Calculations on an O atom (bonded to 2 O) of intact adsorbed O3 on bare monoclinic HfO2(001) (coverage 0.95 per nm²) with r2SCAN on r2SCAN+rVV10 geometries (remark: the surface is metastable, as it has a lower form; at best metastable, as a reacted form is lower; a bond of the surface opens; less sure, as electrons probably drifted into a level that the hole pulls down) yield a Bader charge of O (with the core hole, counting its charge) of 0.06 e and an adsorbate's gain of Bader electrons with the core hole (which overstates the charge transfer) of 0.54.
With r²SCAN, we obtain for vanadium (V, which isn't a vacancy) on Mg's site in MgO (Fm-3m) (charge +3) a Bader charge of O (mean over 6 atoms 1.9 Å from the defect's centre) of -1.41 e and a Bader charge of Mg (mean over 9 atoms 3.0 Å from the defect's centre) of 1.67 e.
Calculations on Zr on Al's site next to Zr on Al's site in alpha-Al2O3 (R-3c) (charge -2) with r²SCAN yield a Bader charge of O (mean over 2 atoms 1.7 Å from the defect's centre) of -1.56 e, a Bader charge of O (mean over 2 atoms 2.6 Å from the defect's centre) of -1.64 e, a Bader charge of O (mean over 2 atoms 2.7 Å from the defect's centre) of -1.64 e, a Bader charge of Al (mean over 2 atoms 2.9 Å from the defect's centre) of 2.50 e, a Bader charge of O (mean over 2 atoms 3.1 Å from the defect's centre) of -1.64 e and a Bader charge of Al (one atom 3.2 Å from the defect's centre) of 2.50 e.
With r²SCAN, we obtain for Ca on Zr's site next to interstitial F in monoclinic ZrO2 (P21/c) (charge -3) a Bader charge of O (one atom 2.0 Å from the defect's centre) of -1.28 e, a Bader charge of O (one atom 2.1 Å from the defect's centre) of -1.27 e, a Bader charge of O (one atom 2.6 Å from the defect's centre) of -1.36 e, a Bader charge of O (one atom 2.7 Å from the defect's centre) of -1.29 e, a Bader charge of Zr (one atom 2.8 Å from the defect's centre) of 2.64 e and a Bader charge of O (mean over 2 atoms 3.0 Å from the defect's centre) of -1.30 e.
Calculations on a defect pair of a nitrogen-for-oxygen substitution and a lanthanum-for-zirconium substitution (N_O–La_Zr) in HfZrO4 (HZO) (No. 7) (polar o-phase, (001) planes stacked Hf/Zr/Hf/Zr, q = 0, O site with 2 × d(Zr–O) of 2.04–2.16 Å and 1 × d(Hf–O) of 2.13 Å) with r²SCAN yield a Bader charge of O (one atom 2.5 Å from the defect's centre) of -1.31 e, a Bader charge of O (one atom 2.6 Å from the defect's centre) of -1.34 e, a Bader charge of Zr (one atom 2.7 Å from the defect's centre) of 2.61 e, a Bader charge of O (one atom 2.7 Å from the defect's centre) of -1.30 e, a Bader charge of Hf (one atom 2.7 Å from the defect's centre) of 2.58 e and a Bader charge of O (one atom 2.8 Å from the defect's centre) of -0.98 e.
Calculations on an O atom (bonded to 1 Ta at 2.10 Å and 3 Hf at 2.12 to 2.34 Å; 2.6 Å from the defect's centre; 2.0 Å into the amorphous HfO2 from the electrode's outer plane) at an O vacancy (2.0 Å into the amorphous HfO2 from the electrode's outer plane) in a stack of TaN(001)/a-HfO2/TaN(001) MIM structure with 4.8 added oxygen atoms per nm² with r²SCAN (remark: one small model of the interface; the stack has a lower, rebuilt form; includes a wider rearrangement of the stack; atoms move off their sites) yield a Bader charge of O (ground state) of -1.37 e and a gain of electrons on the atom with a core hole (in the bands within about 1 eV of the Fermi level) of -0.01.
Calculations on an O atom (in CO; bonded to C, and to W of the surface) of the adsorbed product of the step Ni(CO)4 → Ni(CO)3* + CO* on adsorbate-free W(110) (0.88 nm⁻² coverage) with r2SCAN on r2SCAN+rVV10 geometries (remark: the product may have lower forms) yield a Bader charge of O (ground state) of -1.17 e, a Bader charge of O (with the core hole, counting its charge) of -0.77 e and an adsorbate's gain of Bader electrons with the core hole (which overstates the charge transfer) of 0.90.
Calculations on an O atom (in C5H7O2; bonded to C, and to Ir of the surface; O-C 1.25 Å, O-surface Ir 2.14 Å) of the adsorbed product of the step Cu(acac)2 → Cu(acac)* + acac* on adsorbate-free Ir(111) (0.98 nm⁻² coverage) with r2SCAN on r2SCAN+rVV10 geometries (remark: the product may have lower forms) yield a Bader charge of O (ground state) of -1.12 e, a Bader charge of O (with the core hole, counting its charge) of -0.73 e and an adsorbate's gain of Bader electrons with the core hole (which overstates the charge transfer) of 0.75.